Calculated properties

- RbNiCoCl6 [P312]: r2SCAN+U+rVV10 Rb 4p PDOS per atom integrated over occupied states 6.0, centroid of the occupied Rb 4p PDOS (E_VBM = 0) -8.95 eV, Ni 3d PDOS per atom integrated over occupied states 8.3, centroid of the occupied Ni 3d PDOS (E_VBM = 0) -2.86 eV, Co 3d PDOS per atom integrated over occupied states 7.3, centroid of the occupied Co 3d PDOS (E_VBM = 0) -2.52 eV
- La3UO7 [Cmcm]: r2SCAN+U La 5d PDOS per atom integrated over occupied states 1.1, centroid of the occupied La 5d PDOS (E_VBM = 0) -3.12 eV, La 4f PDOS per atom integrated over occupied states 0.2, centroid of the occupied La 4f PDOS (E_VBM = 0) -2.10 eV, U 6d PDOS per atom integrated over occupied states 1.6, centroid of the occupied U 6d PDOS (E_VBM = 0) -4.11 eV
- KFeCrS3 [P21/m]: r²SCAN K 3p PDOS per atom integrated over occupied states 6.0, barycentre of the filled part of the K 3p band referenced to the Fermi energy -14.43 eV, Fe 3d PDOS per atom integrated over occupied states 6.4, barycentre of the filled part of the Fe 3d band referenced to the Fermi energy -3.49 eV, Cr 3d PDOS per atom integrated over occupied states 4.7, barycentre of the filled part of the Cr 3d band referenced to the Fermi energy -2.76 eV
- MnAu4Zn [C2/m]: r²SCAN Mn 3d PDOS per atom integrated over occupied states 5.5, barycentre of the filled part of the Mn 3d band referenced to the Fermi energy -3.35 eV, Au 5d PDOS per atom integrated over occupied states 9.8, barycentre of the filled part of the Au 5d band referenced to the Fermi energy -4.70 eV, Zn 3d PDOS per atom integrated over occupied states 10, barycentre of the filled part of the Zn 3d band referenced to the Fermi energy -7.65 eV
- Sr2Pt4Zn3Sn [P-4m2]: r²SCAN Pt 5d PDOS per atom integrated over occupied states 9.3, barycentre of the filled part of the Pt 5d band referenced to the Fermi energy -3.19 eV, Zn 3d PDOS per atom integrated over occupied states 10, barycentre of the filled part of the Zn 3d band referenced to the Fermi energy -7.25 eV, Sn 5s PDOS per atom integrated over occupied states 1.6, barycentre of the filled part of the Sn 5s band referenced to the Fermi energy -7.75 eV
- Ca3Zn2Sn3 [Cmcm]: r²SCAN Zn 3d PDOS per atom integrated over occupied states 10, barycentre of the filled part of the Zn 3d band referenced to the Fermi energy -7.83 eV, Sn 5s PDOS per atom integrated over occupied states 1.7, barycentre of the filled part of the Sn 5s band referenced to the Fermi energy -7.66 eV, Sn 5p PDOS per atom integrated over occupied states 4.0, barycentre of the filled part of the Sn 5p band referenced to the Fermi energy -2.51 eV
- KOsONCl5 [P21/m]: r2SCAN+rVV10 K 3p PDOS per atom integrated over occupied states 6.0, centroid of the occupied K 3p PDOS (E_VBM = 0) -11.83 eV, Os 5d PDOS per atom integrated over occupied states 5.7, centroid of the occupied Os 5d PDOS (E_VBM = 0) -3.36 eV, O 2p PDOS per atom integrated over occupied states 3.9, centroid of the occupied O 2p PDOS (E_VBM = 0) -6.68 eV
- C11H10N2O3 [P-1]: r2SCAN+rVV10 C 2p PDOS per atom integrated over occupied states 2.7, centroid of the occupied C 2p PDOS (E_VBM = 0) -4.72 eV, H 1s PDOS per atom integrated over occupied states 0.7, centroid of the occupied H 1s PDOS (E_VBM = 0) -5.10 eV, O 2p PDOS per atom integrated over occupied states 4.4, centroid of the occupied O 2p PDOS (E_VBM = 0) -3.34 eV
- CuInCr4S8 [R3m]: r²SCAN Cu 3d PDOS per atom integrated over occupied states 9.7, barycentre of the filled part of the Cu 3d band referenced to the Fermi energy -1.91 eV, In 5s PDOS per atom integrated over occupied states 0.9, barycentre of the filled part of the In 5s band referenced to the Fermi energy -6.84 eV, In 5p PDOS per atom integrated over occupied states 1.6, Cr 3d PDOS per atom integrated over occupied states 4.7
- Ba6AuZn5 [Cmmm]: r²SCAN Ba 5p PDOS per atom integrated over occupied states 6.0, barycentre of the filled part of the Ba 5p band referenced to the Fermi energy -14.11 eV, Au 5d PDOS per atom integrated over occupied states 9.9, barycentre of the filled part of the Au 5d band referenced to the Fermi energy -4.37 eV, Zn 3d PDOS per atom integrated over occupied states 10, barycentre of the filled part of the Zn 3d band referenced to the Fermi energy -7.21 eV
- Cs3Ce2ZrS6 [C2/m]: r2SCAN+rVV10 Cs 5p PDOS per atom integrated over occupied states 5.9, barycentre of the filled part of the Cs 5p band referenced to the Fermi energy -10.42 eV, Ce 5d PDOS per atom integrated over occupied states 1.8, Ce 4f PDOS per atom integrated over occupied states 1.2, barycentre of the filled part of the Ce 4f band referenced to the Fermi energy -0.84 eV, Zr 4d PDOS per atom integrated over occupied states 2.6
- PdGa3 [Pnma]: r²SCAN Pd 4d PDOS per atom integrated over occupied states 9.2, barycentre of the filled part of the Pd 4d band referenced to the Fermi energy -4.41 eV, Ga 4s PDOS per atom integrated over occupied states 1.1, barycentre of the filled part of the Ga 4s band referenced to the Fermi energy -6.66 eV, Ga 4p PDOS per atom integrated over occupied states 2.0, barycentre of the filled part of the Ga 4p band referenced to the Fermi energy -4.23 eV